Calculated properties

wurtzite ZnO, nitrogen-sodium pair (N_{O}–Na_{Zn}), charge +2, spin 1, about C1 symmetry, nucleus: Zn with 3 O at 1.92 to 1.94 Å and 1 N at 2.10 Å, 2.1 Å from the atom with the most spin by r2SCAN on HSE06 geometries => quadrupole coupling eQVzz/h of ⁶⁷Zn 34.4 MHz, net spin on the atom (in its Voronoi cell) 0.058 electrons
AlN(10-10) fully covered with Al–NH2 and N–H groups (one adsorbate per top-layer Al or N), band of the N-C stretch of CH3 bonded to N (mixed with the C-C stretch of CH3 bonded to C; the 2nd highest in wavenumber of 3 such; one mode per cell) at the reacting site after the step N-H* + Hf(NEtMe)4 → N-Hf(NEtMe)3* + HNEtMe, cell covering 0.9 square nanometres by r2SCAN+rVV10 (remark: noisy force constants; the product may have lower forms) => share of the named motion in the band 43 %
adsorbed SiCH2CHCH2 on Ni–Si-terminated NiSi(010) (lattice constants ordered b < a < c) by rev-vdW-DF2 (remark: this method missed its lab check) => formation energy (against CH4(g), SiH4(g) and H2(g)) 1.19 eV
alpha-Al2O3 (space group R-3c), C on Al's site next to Zn on Al's site, charge -1, spin 1/2, about C1 symmetry, nucleus: O with 1 C at 1.36 Å, 1 Zn at 2.02 Å and 2 Al at 2.06 to 2.15 Å, 1.36 Å from the atom with the most spin by DFT-HSE06 => net p spin on the atom (in its PAW sphere) 0.044 electrons
baddeleyite (ZrO2), carbon-hafnium pair (C_{O}–Hf_{Zr}), charge +1, spin 1/2, on the O site with 3 Zr at a mean 2.09 Å, about C1 symmetry, nucleus: Zr with 7 O at 2.07 to 2.25 Å, 3.06 Å from the atom with the most spin by r2SCAN on HSE06 geometries => quadrupole coupling eQVzz/h of ⁹¹Zr -35.0 MHz, net spin on the atom (in its Voronoi cell) 0.012 electrons
hexagonal GaN, iron-zinc pair (Fe_{Ga}–Zn_{Ga}), charge -1, spin 5/2, about Cs symmetry, nucleus: Ga with 4 N at 1.94 to 1.95 Å, 3.19 Å from the atom with the most spin by DD-PBE0 on HSE06 geometries (remark: the isotropic part lacks core polarization) => isotropic ⁶⁹Ga hyperfine coupling a 6.76 MHz, axial ⁶⁹Ga hyperfine coupling b (A∥ = a + 2b) 0.93 MHz
extra Be atom in amorphous fluorosilicate glass (SiOF) with 7% F, charge +1, Fermi level at the gap centre, ⟨lowest-energy site⟩ averaged over the simulation cells by PBEsol on r2SCAN geometries (remark: not checked against measurements; the glass is a bond-switching model) => solution energy (against bulk Be) 1.89 eV, solution energy (against a free Be atom) -2.10 eV
3C-SiC (space group F-43m), Au on C's site, charge +2, 1 unpaired electron, no free-carrier scattering, 1e20 defects/cm³, 300 K, relaxation-time approximation by r2SCAN + T-matrix and Boltzmann transport (remark: this method missed its lab check on dopants that give free carriers; the defect's scattering is probably a little low; leaves out scattering by the defect's spin or reorientation; may not be converged in the phonon mesh; rough, as its electronic state depends on the k-points; its structure depends on the supercell's size) => phonon frequency (below which 50% of the heat is carried) 5.9 THz, phonon mean free path (below which 50% of the heat is carried) 110 nm
diffusion of the interstitial Cu along the Σ17 (410)[001] symmetric tilt grain boundary in rock-salt TiN by DFT-r2SCAN (remark: not checked against measurements; a path might leave an antisite behind; not relaxed in its magnetic state) => migration barrier (along [1-40]) 5.46 eV, migration barrier in the easiest direction minus the bulk's -0.60 eV, migration barrier in the easiest direction minus the bulk's, plus the segregation energy -7.85 eV
β-Ga2O3 (space group C2/m), sulfur-zinc pair (S_{O}–Zn_{Ga}), charge 0, spin 1/2, on the Ga site with 4 O at a mean 1.84 Å and the O site with 3 Ga at a mean 1.91 Å, about Cs symmetry, nucleus: Ga with 4 O at 1.83 to 1.88 Å, 3.21 Å from the atom with the most spin, mean of 2 alike by PBEsol on HSE06 geometries (remark: this charge is never the stable one; the isotropic part lacks core polarization) => isotropic ⁶⁹Ga hyperfine coupling a -11.8 MHz, axial ⁶⁹Ga hyperfine coupling b (A∥ = a + 2b) 0.29 MHz
aqueous-phase scission of the germanium–selenium bond in GeH2(OH)-SeGeH3 (a molecular model for GeSe) by the OH⁻ ion, extra explicit H2O: 3, etchant: 1 mol/L, pathway: direct, no adduct by ωB97M-V/SMD//B3LYP-D4 (remark: this method missed its lab check; the change with temperature is unreliable) => Gibbs energy barrier at 80 °C (largest rise from the reactants or any minimum reached first) 52.6 kJ/mol, log10 of the Eyring rate per bond in s⁻¹ (80 °C, 1 mol/L of etchant) 5.1
gaseous VCpF, name: (cyclopentadienyl)fluorovanadium by binary-encounter-Bethe (BEB) theory on Hartree-Fock orbitals with an ωB97M-V threshold (remark: not checked against measurements) => peak total electron-impact ionization cross section 14.5 Å², electron energy at the peak of the ionization cross section 83 eV
third transition state in the aqueous cleavage of the Si-H bond of SiH2(GeH3)-H (a cluster model of SiGe) by OH⁻ with N(CH3)4⁺, 3 further explicit waters, etchant at 1 mol/L, its parts already together, associative path; at this point: H transfer by ωB97M-V/SMD//B3LYP-D4 => intrinsic atomic orbital charge on the central Si 0.89 e, intrinsic atomic orbital charge on the leaving H -0.44 e
α-quartz SiO2, fluorine-tin pair (F_{O}–Sn_{Si}), total magnetic moment 1 μB for q = 0 and 0 μB for q = -1, metastable configuration at q = 0 by DD-r2SCAN (remark: it has rearranged away from the named sites) => mass-weighted displacement ΔQ between the charge states (0/-1) 6.21 amu^½ Å, largest displacement of an atom between the charge states (0/-1) 0.69 Å
180° domain wall on (010) in polar orthorhombic (Pca21) HfO2, locally Pbca domain wall (inverted tetragonal pattern, polar layers not shifted), a and b strained by 0% and +1.5% by HSE06 on r2SCAN+rVV10 geometries (remark: not checked against measurements) => wall energy -6.8 mJ/m²
bixbyite In2O3, gallium-silicon pair (Ga_{In}–Si_{In}), lowest formation energy configuration for each q by DD-r2SCAN (remark: not checked against measurements) => relaxation volume (charge +1, Fermi level at the valence band top) -16.7 Å³, relaxation volume (charge +1, Fermi level at the conduction band bottom) -11.0 Å³, slope of the formation energy with tensile biaxial strain in the (001) plane (charge +1, Fermi level at the valence band top, minimum over orientations) 113 meV/%, slope of the formation energy with tensile biaxial strain in the (001) plane (charge +1, Fermi level at the valence band top, maximum over orientations) 245 meV/%, slope of the formation energy with tensile strain under uniaxial stress along [110] (charge +1, Fermi level at the valence band top, minimum over orientations) -33 meV/%, slope of the formation energy with tensile strain under uniaxial stress along [110] (charge +1, Fermi level at the valence band top, maximum over orientations) 111 meV/%